DFT results

[one-shot HSE06 on r2SCAN+rVV10 orbitals and geometries] a free-standing (111) film of 6 cation layers cut from polar orthorhombic (Pca21) ZrO2, polar axis c, with 1 × (OH⁻ added on the positive face and H⁺ added on the negative face), doped with 1 Sr for Zr and 1 O vacancy per 46 Å² cell, dopants in the outermost cation layer at the polarization's positive face (remark: not checked against measurements; includes a lasting rearrangement of the host): solution energy (taking up rock-salt SrO and giving off monoclinic ZrO2) = -1.905 eV per Sr
[r2SCAN on HSE06 geometries] rock-salt MgO, Cu-for-Mg substitution, charge 0, spin 1/2, about D4h symmetry: net spin on all the Cu atoms = 0.69 electrons, net spin on all the Mg atoms = 0.01 electrons, net spin on all the O atoms = 0.31 electrons
[r2SCAN on HSE06 geometries] baddeleyite-type HfO₂, W-for-Hf substitution neighboring a vacant O site, charge +1, spin 1/2, on the O site with 4 Hf at a mean 2.20 Å, about C1 symmetry, nucleus: Hf with 7 O at 2.03 to 2.26 Å, 3.55 Å from the atom with the most spin: net spin on the atom (in its Voronoi cell) = 0.002 electrons
[optB86b-vdW] α-In₂Se₃-like In₂S₃ homobilayer in AcBbA BcCaB registry (bottom layer tetrahedral side up, top layer tetrahedral side down), biaxially strained by +4%, stacking written from the bottom layer up, anion sites capitalized (remark: not checked against measurements): interlayer spacing between the facing atomic planes = 2.861 Å, electrostatic potential step (vacuum above minus below) = 58.0 mV, interlayer shear mode of rigid layers = 17.3 cm-1, interlayer breathing mode of rigid layers = 26.3 cm-1, mean electrostatic potential at the upper layer's atoms minus the lower's = 57.3 mV
[HSE06 on r2SCAN geometries] amorphous indium gallium zinc oxide with an atomic ratio of In:Ga:Zn = 1:3:6, Ga atom (bonded to 4 O at 1.81 to 1.87 Å), defect-free, melt-quenched sample 6 (remark: such values missed their lab check; a learned potential made the glass): quadrupole coupling C_Q of ⁷¹Ga = 25.0 MHz
[rev-vdW-DF2//r2SCAN+rVV10] GaN(101̄0) whose top Ga and N atoms carry one OH and one H respectively, after Br has displaced 6.1 OH per nm², 0.99 nm² surface cell: shift of the vacuum level from the unmodified surface (against the potential deep in the slab) = 0.97 eV
[RPBE] hexagonal ZnO (P6₃mc), hexagonal wurtzite, hydrostatic pressure held at 4 GPa, stretched along [21̄1̄0], other stresses kept at their hydrostatic values, stress and strain zeroed after pressurization: true tensile stress (at 15% tensile strain) = 13.9 GPa, true tensile stress (at 17.5% tensile strain) = 14.7 GPa, true tensile stress (at 18.8% tensile strain) = 14.9 GPa, true tensile stress (at 20% tensile strain) = 14.8 GPa, true tensile stress (at 20.3% tensile strain) = 14.4 GPa, true tensile stress (at 20.6% tensile strain) = 13.3 GPa
[HSE06-D3//r2SCAN+rVV10] B₂H₆ adsorbate on a clean In₀.₅Ga₀.₅As(110) substrate, molecularly adsorbed at 0.69 per nm² (remark: the same calculation in r2SCAN+rVV10 missed its lab check; the alloy is an ordered stand-in): adsorption energy (negative if bound) = -0.43 eV